At the HSE level, silicon incorporated on the aluminum sublattice in MgAu8Al2 (space group P-1) (1-in-6 replacement) shows a density of states within about 0.4 eV of the Fermi level of 0.203 states/eV per atom.

According to vdW-DF3-opt1, the (11-20) surface of Ti4SiC2As (space group P-6m2) (6.2 Å film) has a density of states within about 0.2 eV of the Fermi level of 0.601 states/eV per atom.

At the PET-OMat-S (machine-learned potential) level, Pt substituting for Fe (12-fold site) in Fe5Al8 (space group I-43m) (1 in 10) shows a substitution energy of -0.9 eV.

According to r²SCAN+D3(BJ), a nanosheet of CuV2F12 (space group P-1) (N = 2 layers) has a theoretical band gap of 1.2 eV.

According to HSE, strontium incorporated on the cadmium sublattice in stannite Cu2CdSnS4 (1-in-4 replacement) (remark: doubtful) has a theoretical widest gap near the Fermi level of 1.079 eV. Experiment gives undoped Cu2CdSnS4 (I-42m) a band gap of 1.37 eV.

According to PET-OMAD-S (machine-learned potential), the (110) surface of NbP2 (space group C2/m) (9.0 Å film) has a surface energy of 1.6 J/m².

According to GGA-PBEsol, a La5YSb6(010) slab (space group C2/m) (20.4 Å thick) has a surface energy of 1.0 J/m².

According to HSE, the (0001) surface of RhPd3As8 (space group R-3) (10.4 Å film) (remark: doubtful: the cells may differ in a second way, such as a distortion that only some of them made, so their differences needn't come from the stated change) has a work function of 4.9 eV.

At the r²SCAN level, SrUO4 (space group R-3m) (remark: doubtful) shows a mean electron mass of 3.71 electron masses.

According to AM05, the neutral tantalum vacancy in Ti3TaCoAl5 (space group P4mm) (40 atoms per supercell) has a density of states within about 0.4 eV of the Fermi level of 0.742 states/eV per atom and a largest spin moment on one atom of 0.004 μB.

According to HISS, a Fe3Al2B2(110) slab (space group Cmmm) (8.5 Å thick) (remark: doubtful: it includes the strain energy of another functional's geometry) has a surface energy of 2.0 J/m².

According to r²SCAN, A15 Nb3Sn (space group Pm-3n) has a density of states within about 0.4 eV of the Fermi level of 1.094 states/eV per atom.